DFT results

zinc-blende ZnSe (F-43m), H in an interstitial position (H(i)), net magnetization 1 μB (q = 0), 0 μB (q = -1) by DD-r2SCAN (remark: one charge is never the lowest (negative U); one vibration describes it poorly; such values missed their lab check) → dimensionless Huang–Rhys coupling constant S for the defect relaxing in charge state 0 from its charge -1 geometry 64, ħω_eff, charge state q = 0, along the 0/-1 configuration coordinate 13 meV, dimensionless Huang–Rhys coupling constant S for the defect relaxing in charge state -1 from its charge 0 geometry 56, ħω_eff, charge state q = -1, along the 0/-1 configuration coordinate 19 meV, emission bandwidth at 0 K for electron capture by a center of charge 0 0.19 eV, PL band width W(0 K) for hole capture by the -1 state 0.19 eV
HfZrO4 (Pc), N on O's site, on the O site with 2 Hf + 1 Zr neighbours at a mean 2.11 Å, net spin 0 μB at charge +1 and 1 μB at charge 0 by HISS (remark: a lower electronic state was found; one charge is never the lowest (negative U); one vibration describes it poorly; from an extrapolated curve; such values missed their lab check) → dimensionless Huang–Rhys coupling constant S for the defect relaxing in charge state 0 from its charge +1 geometry 120
α-quartz silicon(IV) oxide (P3_221), P–P defect pair (P(Si)–P(Si)), net magnetization 0 μB (q = +2), 1 μB (q = +1) by HSE (remark: one charge is never the lowest (negative U); the pair isn't bound at some charges; one vibration describes it poorly; from an extrapolated curve; such values missed their lab check) → dimensionless Huang–Rhys coupling constant S for the defect relaxing in charge state +1 from its charge +2 geometry 93
zincite (zinc monoxide), N–H defect pair (N(O)–H(i)), total magnetic moment 1 μB for q = +1 and 0 μB for q = 0, metastable configuration at q = 0 by HSE (remark: one vibration describes it poorly; from an extrapolated curve; such values missed their lab check) → dimensionless Huang–Rhys coupling constant S for the defect relaxing in charge state +1 from its charge 0 geometry 17
hexagonal boron nitride, N-on-B antisite defect (N(B)), net magnetization 0 μB (q = 0), 1 μB (q = -1) by HSE (remark: a lower electronic state was found; the same atoms are lower as another defect; one vibration describes it poorly; such values missed their lab check) → dimensionless Huang–Rhys coupling constant S for the defect relaxing in charge state 0 from its charge -1 geometry 34, ħω_eff, charge state q = 0, along the 0/-1 configuration coordinate 67 meV, ħω_eff, charge state q = -1, along the 0/-1 configuration coordinate 36 meV, PL band width W(0 K) for hole capture by the -1 state 0.58 eV
hexagonal lanthanum sesquioxide (P-3m1), Cr incorporated on the La sublattice (Cr(La)), net magnetization 3 μB (q = 0), 4 μB (q = -1) by HSE (remark: one vibration describes it poorly; such values missed their lab check) → dimensionless Huang–Rhys coupling constant S for the defect relaxing in charge state 0 from its charge -1 geometry 45, ħω_eff, charge state q = 0, along the 0/-1 configuration coordinate 35 meV, dimensionless Huang–Rhys coupling constant S for the defect relaxing in charge state -1 from its charge 0 geometry 74, ħω_eff, charge state q = -1, along the 0/-1 configuration coordinate 24 meV
β-gallium sesquioxide (C2/m), S–vacancy defect pair (S(O)–V(Ga)), CN(Ga site) = 4 O at 1.84 Å on average, CN(O site) = 3 Ga at 1.91 Å on average, total moment 0 μ_B in the -1 charge state and 1 μ_B in the -2 charge state, using the metastable structure of the -1 charge state by DD-r2SCAN (remark: the same atoms are lower as another defect; a lower electronic state was found; one charge is never the lowest (negative U); one vibration describes it poorly; such values missed their lab check) → dimensionless Huang–Rhys coupling constant S for the defect relaxing in charge state -1 from its charge -2 geometry 36, ħω_eff, charge state q = -1, along the -1/-2 configuration coordinate 65 meV, ħω_eff, charge state q = -2, along the -1/-2 configuration coordinate 39 meV